Computed values

| formula | space group | system | method | remark | result |
|---|---|---|---|---|---|
| Ti4TaRu3Cu2 | R3m | (11-20) surface, 4.3 Å film | PBEsol | - | computed band gap 0.0 eV |
| tetragonal Si7C | I-42m | - | Tersoff (force field) | - | volume 17 Å^3/atom |
| orthorhombic YMn2PN | Cmcm | (100) surface plane, 7.1 Å film | HSE12s | - | computed band gap 0.0 eV |
| MnGaAlO4 | Cmcm | neutral Ga-on-Mn antisite, 28-atom cell | PBEsol | not the ground state; doubtful: the moment doesn't fit the electron count, so bands are partly filled on this k-mesh | computed max. energy gap near EF 0.264 eV; computed HOMO-LUMO gap 0.000 eV |
| Ba2NiGe | R3m | neutral Ge vacancy, 28-atom cell | PBEsol | - | density of states within about 0.4 eV of the Fermi energy 0.888 states/eV per atom |
| monoclinic SnPtS3Se | C2/m | neutral platinum-on-tin antisite (next to 4 S and 2 Se), 48-atom cell, from the pure elements | r2SCAN+SOC | doubtful: it includes the strain energy of another functional's geometry | formation enthalpy -0.1 eV |
| monoclinic SrCa2Cu2 | Cc | neutral calcium vacancy (3-fold site), 30-atom cell, from the pure elements | vdW-DF2 | doubtful: it includes the strain energy of another functional's geometry | formation enthalpy 1.0 eV |
| trigonal YAgS2 | P3m1 | zinc-for-silver substitution, 1 in 9 | r2SCAN+D3(BJ) | - | computed max. energy gap near EF 2.453 eV; computed HOMO-LUMO gap 0.000 eV |
| monoclinic ZrTeS4 | P2/m | free-standing 2D crystal, 3 layers | r2SCAN+D3(BJ) | - | cleavage energy 0.3 J m⁻² |
| FeCo2F6 | P-31m | - | PBEsol | - | density of states within about 0.4 eV of the Fermi energy 0.945 states/eV per atom; electron spin polarization in an energy window around EF -12.23 %; largest single-site spin moment (m_max) 3.658 μB |
| Mg3TiNi4 | P4/mmm | - | r²SCAN | - | density of states within about 0.4 eV of the Fermi energy 0.582 states/eV per atom |
| rhombohedral CaThI6 | R-3 | neutral calcium interstitial, 32-atom cell, from the pure elements | PET-OMat-S (machine-learned potential) | - | formation enthalpy -0.9 eV |